First-principles data

single F-for-O substitution in amorphous-phase InGaZnO₄, O site, original bond lengths 1.86 Å (Ga), 1.97 Å (Zn), 2.21 Å (In) by HSE (remark: a learned potential made the glass; not checked against measurements; one site in one model; includes a lasting rearrangement of the glass) -> transition level ε(1+/1-) measured down from the CBM -0.81 eV
monoclinic gallium sesquioxide, tellurium dopant on an oxygen site, oxygen site having 4 gallium neighbours, mean distance 2.01 Å, excess of spin-up over spin-down worth 0 μB at charge +6 and 1 μB at charge +5, charge +5 relaxed to a metastable form by HSE (remark: it has rearranged away from the named sites; the same atoms are lower as another defect; one charge is never the lowest (negative U); an unsure charge correction; such energies were too low in their lab check) -> vertical optical ionization energy, electron to the conduction band, initial charge state +5 4.20 eV
SiO₂/Si₀.₇₅Ge₀.₂₅(110) interface with the Si₀.₇₅Ge₀.₂₅ strained to Si, Si dangling bond (backed by three Si, a centre of the Pb family) near the interface, located in Si₀.₇₅Ge₀.₂₅, interface 1 at a distance of 1.0 Å by TASK (remark: one site in one model; the same calculation in HSE06 failed its lab check on Si and SiC) -> U_eff (q = 0) 0.84 eV
a-In-Ga-O (cation ratio In:Ga = 1:1), Ga atom (bonded to 6 O; 3.63 Å from the defect) at interstitial H (charge +1; as a hydroxyl; nearest metals Ga at 2.3 Å, Ga at 2.3 Å, Ga at 2.5 Å, Ga at 2.9 Å and In at 3.2 Å) by r²SCAN (remark: not checked against measurements; a learned potential made the glass; without the cell's charged background, about 0.2 eV higher per unit of positive charge; with the core hole its sign may differ) -> initial-state gallium 1s core-electron binding energy minus its mean value in the film without defects 0.10 eV, defect-induced initial-state shift in the Ga 1s binding energy of the same atom 0.18 eV
the gas-phase ion-pair formation e⁻ + Ge(vinyl) → Ge⁺ + C2H3⁻ + e⁻ by CCSD(T)//ωB97X-D3(BJ) (remark: not checked against measurements) -> thermochemical onset at 0 K 10.12 eV
molybdenum (space group Im-3m), Ag replacing Mo at the peak of the γ-surface path for a 1/2[11-1] displacement on (112) by RPBE on r2SCAN geometries (remark: not checked against measurements) -> E_seg at the site nearest the fault plane, negative for binding -0.898 eV
C dangling bond on a top-layer C_Si antisite back-bonded to three C atoms near the polar-face SiO₂/4H-SiC interface (model 4), 0.9 Å into the 4H-SiC from interface 1, the Si face, (0001), of 4H-SiC against SiO2, total charge 0, reaction: C-H → bare C + H in a nearby bond by HSE (remark: one path at one site in one model; the products have a lower arrangement; this method missed its lab check) -> reverse energy barrier 1.03 eV, energy difference between final and initial states, E_f − E_i 3.63 eV
gas-phase reaction Al(CH3CH(CH3)O)(N(CH3)2)2 → Al(CH3CH(CH2)O)(N(CH3)2) + HN(CH3)2 by optB88-vdW//PBE0-D3(BJ) (remark: the same calculation in ωB97M-V missed its lab check on main-group barriers; the saddle lies below the separated products) -> ΔH‡ at 298 K for one step 149.1 kJ mol⁻¹
Ir(CH2CHCH2)(CO)3 adsorbed on Ir(211) by rev-vdW-DF2 (remark: some starts fell apart, so it may be short-lived) -> vibrational zero-point energy change accompanying adsorption -0.05 eV, net Bader charge of the adsorbate -0.34 e, work function shift on adsorption at 1 adsorbate per 1.82 nm² -0.13 eV, harmonic ν_max of the adsorbate 3104 cm-1
OH-terminated amorphous Ta₂O₅ (4.7 OH nm⁻²), reaction [C4H9S]* + Ru(tmm)(CO)3 → [C4H9S]Ru(tmm)(CO)2* + CO (Ru(tmm)(CO)3 = tricarbonyl(trimethylenemethane)ruthenium) at a full inhibitor layer of butanethiol (bound by BuSH + OH* → C4H9S* + H2O; 3.1 per nm²), 1.27 nm² supercell by HSE06-D3(BJ)//r2SCAN+rVV10 (remark: not checked against measurements; one patch of a glass that a learned potential made; the slab has a lower form) -> adsorbed-product state energy with respect to the isolated reactants 0.77 eV, energy of the separated products relative to the separated reactants 0.88 eV
a single Mo adatom on W(110) with Mo in a quarter of its top layer by RPBE (remark: not checked against measurements; the added element's arrangement is assumed) -> activation energy for adatom hopping along the easiest direction 0.767 eV
the gas-phase reaction In(OMe)3 → InH(OMe)2 + HCHO by PBE0-D3(BJ) -> imaginary frequency of the transition state (absolute value) 576 cm-1, length of the C-H bond being cleaved at the first-order saddle point 1.718 Å, length of the In-O bond being cleaved at the first-order saddle point 2.275 Å, d_TS(In-H), forming bond 1.853 Å
surface decomposition of Si₂H₆* to SiH₃SiH₂* + H* on the Si termination of TaSi₂(10-12) by r2SCAN+rVV10//rev-vdW-DF2 (remark: not checked against measurements; an adsorbate has partly split) -> reaction energy with each species adsorbed separately -0.55 eV
nitrogen substituting for oxygen in amorphous indium gallium zinc oxide (In:Ga:Zn = 2:3:1), charge -1, as a nitride ion, with N bonded to Ga at 1.96 Å, In at 2.16 Å, Zn at 2.21 Å, In at 2.22 Å, In at 2.52 Å by r²SCAN (remark: a learned potential made the glass) -> highest harmonic frequency from a partial Hessian of the defect atoms only 597 cm-1, Bader charge q_Bader of that N -1.56 e
Σ3 (44-5)/(-2-27)[1-10] asymmetric tilt grain boundary in fcc Al by r²SCAN (remark: this method missed its lab check) -> grain-boundary energy γ_GB 0.516 J m⁻², area-normalized excess volume 0.31 Å
gaseous SnMe3F, name: fluorotrimethyltin by B2GP-PLYP-D3(BJ)//ωB97X-D3(BJ) (remark: not checked against measurements) -> vertical ionization energy 10.13 eV, first adiabatic ionization energy 9.17 eV
a-SiO₂ (4.1 Si-CH₃/nm²), surface O atom (bonded to Si, and to Al of the adsorbate; 0.5 Å below the adsorbate-free surface's top heavy atom) beside reacted AlEt3 (split into C4H10Al (on O) and C2H5 (on Si)), θ = 0.69 nm⁻² by r2SCAN ΔSCF on r2SCAN+rVV10 geometries (remark: its lab check passed, but had no case like this; one small patch, and a learned potential made the glass; other products may be lower) -> O 1s binding energy (referenced to the vacuum level of the adsorbate-free surface, calibrated to one measured line) 536.33 eV, O 1s CLS relative to the substrate component -1.00 eV, initial-state contribution to the O 1s core-level shift relative to the substrate peak -0.82 eV, O 1s final-state shift vs. the substrate line -0.18 eV
OH-terminated amorphous HfO₂ (6.7 OH nm⁻²), reaction O-H* + Hf(MeCp)2Me(OMe) → O-Hf(MeCp)2(OMe)* + CH4 (Hf(MeCp)2Me(OMe) = methoxo(methyl)bis(methylcyclopentadienyl)hafnium) at a full inhibitor layer of (dimethylamino)trimethylsilane (bound by SiMe3(NMe2) + H* → SiC3H9* + C2H7N; 2.5 per nm²), less one molecule per cell,, 1.19 nm² supercell by rev-vdW-DF2//r2SCAN+rVV10 (remark: not checked against measurements; a spectator ligand has slipped on or left its metal; one patch of a glass that a learned potential made; the separated products may be too high) -> energy of the separated products relative to the separated reactants -0.92 eV
clean Ru(0001), reaction HfCpCl3 → Hf(C5H5)Cl2* + Cl* (HfCpCl3 = trichloro(cyclopentadienyl)hafnium) at a full inhibitor layer of butanethiol (bound by BuSH → C4H9S* + ½ H2; 5.7 per nm²), less one molecule per cell,, 1.57 nm² periodic slab, gas held at 10 Pa by transition-state theory on r2SCAN+rVV10 (remark: not checked against measurements; from a constrained structure, not a true saddle; the inhibitors move aside, over an unknown barrier; the product can fall back, so it assumes a further step that takes 1 s; the top may be a constrained point on the way into the layer; with estimated vibrations) -> log10 of the net rate per site in s⁻¹ at 150 °C, ignoring competing reactions -13.4, log10 of the net rate per site in s⁻¹ at 250 °C, ignoring competing reactions -13.6, log10 of the net rate per site in s⁻¹ at 350 °C, ignoring competing reactions -13.8
Cl–H bond scission of HCl* to Cl* + H* over the Si termination of NiSi₂(111) by harmonic transition-state theory on r2SCAN+rVV10//rev-vdW-DF2 (remark: the same calculation in rev-vdW-DF2 missed its lab check on barriers) -> base-10 logarithm of the forward reaction rate constant in s⁻¹ at 200 °C 9.7, base-10 logarithm of the forward reaction rate constant in s⁻¹ at 300 °C 10.0, base-10 logarithm of the forward reaction rate constant in s⁻¹ at 400 °C 10.3, log10 k_b (s⁻¹ per site, unit coverages) at 300 °C -2.6, log10 of the probability of reaction per surface impingement from the gas at 300 °C -2.2
fcc Rh(111) with a flat, clean surface, primitive surface cell by r2SCAN + Boltzmann transport (remark: this method missed its lab check) -> non-specularity 1 − p of electron scattering (0 if specular) 0.642, (ρ − ρ_bulk)·d per surface of a thick film 3.33 μΩ cm nm, 1 - p, unrelaxed (0 for a specular surface) 0.642, thickness-normalized surface resistivity contribution, Δρ·t per surface, thick film, hypothetical perfectly diffuse surface 5.19 μΩ cm nm
lead zirconate titanate 50/50 (space group R3m), tungsten dopant on a lead site, lattice site of multiplicity 3 and Wyckoff letter a, bonded to 9 O, bond lengths averaging 2.77 Å by r²SCAN -> d_NN(W–O) at q = 0 2.03 Å, off-centre displacement of the W atom at charge 0 1.27 Å, d_NN(W–O) at q = -2 2.11 Å, off-centre displacement of the W atom at charge -2 1.46 Å, d_NN(W–O) at q = -4 2.12 Å, off-centre displacement of the W atom at charge -4 1.51 Å
one extra Co atom in organosilicate glass (SiCOH) with a 1:1 methyl:Si ratio, charge state +1, E_F at midgap, averaged over the lowest-energy site of each cell by r²SCAN (remark: not checked against measurements; the glass is a bond-switching model) -> solution energy referenced to bulk Co 2.89 eV, solution energy relative to an isolated Co atom -1.74 eV
Al-substituted polar orthorhombic ZrO₂ with Al on 6.25% of cation sites and 1.56% of the O sites vacant to compensate it, Zr₃₀Al₂O₆₃ SQS (one configuration), (001) film, in-plane strain -1% biaxial, single domain, long axis labelled 1, polarization axis labelled 3 with its sense taken from the fluorite parent by r²SCAN (remark: not checked against measurements) -> C44 67 GPa, C55 52 GPa, C66 96 GPa